Computed values

HfPtSi in F-43m was studied in GGA-PBE, where its electron band mass equals 1.10 m₀. ordered Ge0.25Si0.75 in P3m1 was studied in AM05, where its electron band mass equals 0.28 m₀. Ba4GaTaO8 in C2/m (+3.6% [100] uniaxial strain) was studied in RPBE (remark: doubtful), where its electron band mass equals 1.59 m₀. Ba2HfZrO6 in P4/mmm (on the lattice of Pb2HfZrO6) was studied in LAK, where its electron band mass equals 0.52 m₀. zinc-blende gallium nitride in F-43m was studied in GGA-PBEsol, where its electron band mass equals 0.16 m₀. Experiment gives it an electron mass of 0.15 m_e (zincblende, band edge). Within WC, MgZnSn2O6 in R3 is found to have an electron band mass of 0.24 m₀. Within PW91+SOC, rock-salt RbBr in Fm-3m (at 3 GPa) is found to have an electron band mass of 0.35 m₀. KScZr2O6 in Amm2 was studied in GGA-PBEsol, where its electron band mass equals 1.46 m₀. NaCrO2 in C2/m (+3% biaxial strain in the (001) plane) was studied in GGA-PBEsol, where its electron band mass equals 1.45 m₀. Within GGA-PBEsol, Pb3SnTi2O9 in Cmmm (at 4.5 GPa) (remark: doubtful) is found to have an electron band mass of 1.16 m₀. Within GGA-PBE, monoclinic aluminum niobate (+4.5% (100) biaxial strain) (remark: doubtful) is found to have an electron band mass of 1.37 m₀. Within GFN1-xTB (tight binding), 14H-silicon carbide (+1% (0001) biaxial strain) is found to have an electron band mass of 0.63 m₀. Experiment gives unstrained SiC (alpha, wurtzite, P63mc) an electron mass of 0.6 m_e (300 K).